Computed values

We ran r²SCAN on ordered Mg0.25Cd0.25Zn0.5Se0.75S0.25 (Cm) (remark: doubtful: it includes the strain energy of another functional's geometry) and found that its enthalpy of mixing ΔH_mix from the Cm end members MgCdZn2Se4 and MgCdZn2S4 is -5.731 meV atom⁻¹.